DFT results

SrCaZr2O6 [I-42m, tetragonal] by r2SCAN meta-GGA -> enthalpy of formation -3.6 eV/atom
RuTa3O8 [Cmmm] by DFT (PBE) -> enthalpy of formation -2.4 eV/atom
ThCoGa4 [Cmcm, orthorhombic] by r2SCAN meta-GGA -> enthalpy of formation -0.5 eV/atom
Cr2SeTe [P-3m1, trigonal] by SCAN (remark: doubtful: it includes the strain energy of another functional's geometry) -> enthalpy of formation -0.5 eV/atom